Simulation summary

| Compound | Space group | System | Theory | Remark | Result |
|---|---|---|---|---|---|
| monoclinic Ge1 Nb3 Si3 Ta1 | Pm | - | DFT (r2SCAN) | - | N(E) within ~0.2 eV of EF 0.359 states/eV per atom |
| orthorhombic Si4 Ta1 Ti1 | F222 | (001)-plane biaxial strain: -3% | DFT (PBE) | - | N(E) within ~0.2 eV of EF 0.292 states/eV per atom; elastic strain energy 31.73 meV per atom; direction-averaged in-plane stress σip (positive for tension) -12.21 GPa |
| monoclinic Co1 Hf1 P1 Zr1 | P21/m | - | DFT (PBEsol) | - | N(E) within ~0.2 eV of EF 0.779 states/eV per atom |
| tetragonal Fe1 Ga2 Te4 | P-42m | (001)-plane biaxial strain: +3% | DFT (r2SCAN) | not the ground state | N(E) within ~0.2 eV of EF 0.044 states/eV per atom; spin polarization near EF -33.73 %; maximum spin magnetic moment on a single atom 3.259 Bohr magnetons |
| trigonal S1 Se3 Ti1 W1 | P3m1 | - | MS2 | - | N(E) within ~0.2 eV of EF 0.142 states/eV per atom |
| monoclinic Cu1 O4 Zn3 | C2/m | - | DFT (PBEsol) | - | N(E) within ~0.2 eV of EF 0.387 states/eV per atom; maximum spin magnetic moment on a single atom 0.000 Bohr magnetons |
| monoclinic Ge1 Pd1 Pt3 Si3 | Pm | -1.5% (100) biaxial strain, out-of-plane dimension fixed | DFT (PBEsol) | - | N(E) within ~0.2 eV of EF 0.231 states/eV per atom; elastic strain energy 9.104 meV per atom; direction-averaged in-plane stress σip (positive for tension) -6.637 GPa |
| hexagonal B1 Ni6 Si2 | P-62m | (10-10)-plane biaxial strain: -0.8% | DFT (PBE) | - | N(E) within ~0.2 eV of EF 0.457 states/eV per atom; elastic strain energy 1.183 meV per atom; direction-averaged in-plane stress σip (positive for tension) -2.268 GPa |